Simulation summary

clean Mo(110) vs. AlN(0001) with 75% of the top-layer Al atoms capped by NH2 and the other 25% by NH3, initial uptake of MoCl5 after the inhibitor 3-hexyne (100 Pa; a layer with a one-molecule gap in each cell wherever it stays), precursor pressure of 10 Pa by transition-state theory on rev-vdW-DF2//r2SCAN+rVV10 (no better than guessing on published processes) (remark: this method missed its lab check on sticking probabilities; first steps on ideal surfaces, not a film's selectivity; this approach missed its lab check on selectivity; uptake on AlN may be too low; uptake on Mo(110) may be too high) -> log10(R_Mo(110)/R_AlN) for uptake at 250 °C 4.6, log10(R_Mo(110)/R_AlN) for uptake at 400 °C 4.7, log10(R_Mo(110)/R_AlN) for uptake at 550 °C 4.7